Calculated properties

## AgCo2La2 in Cmmm, no. 65
r²SCAN+SOC results
Ag orbital moment for magnetization along the c axis: -0.005 μ_B
Ag orbital moment for magnetization along the a axis: -0.005 μ_B

## TlOsO4 in I41/a, 189Os Mössbauer spectrum
r²SCAN results
eQV_zz(Os): -8.98 mm/s
EFG V_zz (Os): -12.6 ×10²¹ V/m²
Os quadrupolar asymmetry parameter η_Q: 0.00

## Al2GaAuYb in I4mm, no. 107, Mössbauer signal from 197Au nuclei
r²SCAN results
quadrupolar splitting for Au: -1.25 mm/s
EFG V_zz (Au): -11.8 ×10²¹ V/m²
Au quadrupolar asymmetry parameter η_Q: 0.00

## Sb2O5 in C2/c, holes
HSE06+SOC results
peak thermoelectric power factor per relaxation time at 300 K: 14 ×10¹⁰ W/(m K² s)
peak thermoelectric power factor per relaxation time at 600 K: 25 ×10¹⁰ W/(m K² s)
peak thermoelectric power factor per relaxation time at 900 K: 28 ×10¹⁰ W/(m K² s)